DFT results

chalcopyrite AgGaSe2 (I-42d, No. 122), ion: Ag, by: vacancy, directions: 1
functional: a learned potential (on structures that it relaxed and DFT didn't)
vacancy-mediated Ag migration barrier (MLIP): 0.51 eV

tetragonal Ag2BeO4Si (I-4, No. 82), ion: Ag, by: vacancy
functional: the learned potential PET-MAD (on structures that it relaxed and DFT didn't)
vacancy-mediated Ag migration barrier (MLIP): 0.35 eV
activation energy for silver migration in all three dimensions by the vacancy mechanism, from a machine-learned interatomic potential: 0.35 eV

tetragonal AgInS2, ion: Ag, by: vacancy
functional: the learned potential PET-MAD (on structures that it relaxed and DFT didn't)
vacancy-mediated Ag migration barrier (MLIP): 0.53 eV
activation energy for silver migration in all three dimensions by the vacancy mechanism, from a machine-learned interatomic potential: 0.53 eV

triclinic Ag5Li7S6 (P1, No. 1), ion: Ag, by: vacancy
functional: the learned potential PET-MAD (on structures that it relaxed and DFT didn't)
vacancy-mediated Ag migration barrier (MLIP): 0.18 eV
activation energy for silver migration in all three dimensions by the vacancy mechanism, from a machine-learned interatomic potential: 0.29 eV